{"formula": "Co2 Ni1 Si6", "sg": "No. 71", "case": "neutral missing Si atom (v_{Si}) (4-fold site), 36-atom cell", "xc": "PBE", "density of states within about 0.4 eV of the Fermi level [states/eV per atom]": 0.321}
{"formula": "F2 P2 Pt1 Zr1", "sg": "No. 6", "case": "ultrathin sheet, 2 layers", "xc": "rev-vdW-DF2", "remark": "doubtful", "work function [eV]": 4.93}
{"formula": "SnSi5", "sg": "Imm2", "case": "(010) surface, 17.8 Å film, hydrogen-capped", "xc": "PW91", "theoretical smallest direct gap [eV]": 0.522}
{"formula": "Al2O3", "sg": "R-3", "case": "(11-20) surface, 9.6 Å film", "lab value": "Al2O3 (phase not stated): electron affinity = 1.92 eV", "xc": "PBEsol", "electron affinity [eV]": 3.66}